* YLuSi2O7 (C2), neutral O interstitial, 33-atom cell: GGA-PBEsol calculated largest spacing between adjacent energy levels near the Fermi level 4.285 eV, calculated energy of the lowest unoccupied state relative to the highest occupied state 4.285 eV
* orthorhombic magnesium zinc oxide Mg5ZnO6 (Cmmm): PBE+D3(BJ) (remark: doubtful: it includes the strain energy of another functional's geometry) enthalpy of formation -2.45 eV per atom